Simulation summary

Cs2CaSnPo4 (space group I-42m) was studied in r²SCAN+rVV10, where its elastic shear modulus equals 8.1 GPa and its Young modulus equals 20.8 GPa.